Computed values

| formula | system | method | remark | ¹¹⁵In NQCC (C_Q) [MHz] |
|---|---|---|---|---|
| amorphous InGaZnO4 of low density (4.75 g/cm³) | In atom (bonded to 5 O; 2.54 Å from the defect) at an O vacancy (charge +2; the missing O was bonded to 2 In and 1 Ga; nearest metals Ga at 1.7 Å, In at 2.5 Å, In at 2.7 Å, Zn at 3.1 Å and In at 3.4 Å) | HSE06 on r2SCAN geometries | such values missed their lab check, which had only other elements; a learned potential made the glass | 423 |